We ran r2SCAN on Ag1 Cu7 [Fm-3m] and found that its unscreened plasma frequency is 8.80 eV, its Fermi-surface rms average of v_F is 11.2 ×10⁵ m/s and its ρ_0 × λ is 7.57 ×10⁻¹⁶ Ω m².
We ran r2SCAN on Pt9 Sc5 Si7 [P-6] and found that its unscreened plasma frequency is 1.39 eV, its Fermi-surface rms average of v_F is 2.67 ×10⁵ m/s, its ρ_0 × λ is 69.9 ×10⁻¹⁶ Ω m², its plasma frequency along the direction where it is lowest is 1.13 eV, its ħω_p (max) is 1.80 eV and its ρ_0λ along the best axis is 42.7 ×10⁻¹⁶ Ω m².